First-principles data

Crystal & Space group & System & Functional & Theoretical band gap [eV] \\
\hline
ordered AlSe0.5S0.5 (100) surface & Pmn2_1, No. 31 & 3.7 Å slab & HSE06@PBE & 3.04 \\